First-principles data

Task: estimate the r2SCAN meta-GGA result for post-perovskite PtCaO3.
Answer: elongation of the Wulff shape 1.03, Wulff shape flatness 1.214, fractional area of the dominant set of symmetry-equivalent faces on the Wulff polyhedron 45 %, weighted surface energy of the Wulff shape 1.57 J/m^2, formation energy E_f of 5 nm NPs -1.643 eV/atom and particle sphericity from the Wulff construction 0.89

Task: estimate the r2SCAN meta-GGA result for Ta2La3N6 in #139.
Answer: elongation of the Wulff shape 1, Wulff shape flatness 1.161, fractional area of the dominant set of symmetry-equivalent faces on the Wulff polyhedron 33 %, weighted surface energy of the Wulff shape 1.32 J/m^2, formation energy E_f of 5 nm NPs -1.479 eV/atom and particle sphericity from the Wulff construction 0.92

Q: What does r2SCAN+U give for double perovskite WMnCa2O6?
A: The elongation of the Wulff shape is 1.04, the Wulff shape flatness is 1.039, the fractional area of the dominant set of symmetry-equivalent faces on the Wulff polyhedron is 25 %, the weighted surface energy of the Wulff shape is 1.12 J/m^2, the formation energy E_f of 5 nm NPs is -2.680 eV/atom and the particle sphericity from the Wulff construction is 0.94.

Task: estimate the r2SCAN+rVV10 result for Ag2Y in #139.
Answer: elongation of the Wulff shape 1.14, Wulff shape flatness 1, fractional area of the dominant set of symmetry-equivalent faces on the Wulff polyhedron 25 %, weighted surface energy of the Wulff shape 1.40 J/m^2, formation energy E_f of 5 nm NPs -0.081 eV/atom and particle sphericity from the Wulff construction 0.95

Q: What does r2SCAN meta-GGA give for double perovskite YBa2SbO6?
A: The elongation of the Wulff shape is 1, the Wulff shape flatness is 1, the weighted surface energy of the Wulff shape is 1.28 J/m^2, the formation energy E_f of 5 nm NPs is -2.797 eV/atom and the particle sphericity from the Wulff construction is 0.922.

Task: estimate the r2SCAN+rVV10 result for Mg5Li7 in #12.
Answer: elongation of the Wulff shape 1.07, Wulff shape flatness 1.038, fractional area of the dominant set of symmetry-equivalent faces on the Wulff polyhedron 19 %, weighted surface energy of the Wulff shape 0.71 J/m^2, formation energy E_f of 5 nm NPs 0.073 eV/atom and particle sphericity from the Wulff construction 0.95

Q: What does r2SCAN+rVV10 give for Sn3NaSe4 in #139?
A: The elongation of the Wulff shape is 1, the Wulff shape flatness is 1.02, the weighted surface energy of the Wulff shape is 0.348 J/m^2, the formation energy E_f of 5 nm NPs is -0.563 eV/atom and the particle sphericity from the Wulff construction is 0.90.

Q: What does r2SCAN+rVV10 give for Ba3Tl2O6 in #139?
A: The elongation of the Wulff shape is 1.22, the Wulff shape flatness is 1, the fractional area of the dominant set of symmetry-equivalent faces on the Wulff polyhedron is 43 %, the weighted surface energy of the Wulff shape is 0.80 J/m^2, the formation energy E_f of 5 nm NPs is -1.893 eV/atom and the particle sphericity from the Wulff construction is 0.932.

Q: What does r2SCAN meta-GGA give for ScGeO in #129?
A: The elongation of the Wulff shape is 1.03, the Wulff shape flatness is 1, the fractional area of the dominant set of symmetry-equivalent faces on the Wulff polyhedron is 71 %, the weighted surface energy of the Wulff shape is 0.92 J/m^2, the formation energy E_f of 5 nm NPs is -2.136 eV/atom and the particle sphericity from the Wulff construction is 0.91.

Q: What does r2SCAN+rVV10 give for AuCu3-type Sn3Y?
A: The elongation of the Wulff shape is 1, the Wulff shape flatness is 1, the fractional area of the dominant set of symmetry-equivalent faces on the Wulff polyhedron is 54 %, the weighted surface energy of the Wulff shape is 0.659 J/m^2, the formation energy E_f of 5 nm NPs is -0.323 eV/atom and the particle sphericity from the Wulff construction is 0.94.

Q: What does r2SCAN meta-GGA give for ZnGa2GeN4 in I-42m?
A: The elongation of the Wulff shape is 1.01, the Wulff shape flatness is 1, the fractional area of the dominant set of symmetry-equivalent faces on the Wulff polyhedron is 64 %, the weighted surface energy of the Wulff shape is 2.02 J/m^2, the formation energy E_f of 5 nm NPs is -0.300 eV/atom and the particle sphericity from the Wulff construction is 0.91.

Task: estimate the r2SCAN meta-GGA result for Sc2S3 in #70.
Answer: elongation of the Wulff shape 1.06, Wulff shape flatness 1.12, fractional area of the dominant set of symmetry-equivalent faces on the Wulff polyhedron 51 %, weighted surface energy of the Wulff shape 0.566 J/m^2, formation energy E_f of 5 nm NPs -2.089 eV/atom and particle sphericity from the Wulff construction 0.83